{"formula": "amorphous InGaZnO4 generated with a cooling rate of 270 K/ps", "case": "Ga atom (bonded to 4 O; 3.65 Å from the defect) at an O vacancy holding one H (charge -1; as H on metal; the missing O was bonded to 2 In, 1 Ga and 1 Zn; nearest metals In at 1.9 Å, Ga at 1.9 Å, Zn at 2.0 Å, In at 2.7 Å and Ga at 3.6 Å)", "xc": "LAK on r²SCAN geometries", "remark": "such values missed their lab check; a learned potential made the glass; it may ionize in a larger cell; metals trap two of the electrons, and in HSE06 such forms are almost never as stable as charge +1", "⁷¹Ga quadrupolar coupling constant C_Q [MHz]": -15.2}